Simulation summary

## aqueous [Ru(C2O4)(OH)(H2O)3]⁻, octahedral, singlet, ligand bound by 2 carboxyl O; ligand, in any protonation state: oxalate
ωB97M-V/SMD//B3LYP-D4 with no outer waters results
intrinsic atomic orbital partial charge on ruthenium: 0.86 e
total IAO charge on the oxalate ligand: -1.56 e
IAO partial charge of the OH ligand: -0.70 e
mean q_IAO per H₂O ligand: 0.13 e
most positive IAO partial charge among the hydrogen atoms: 0.428 e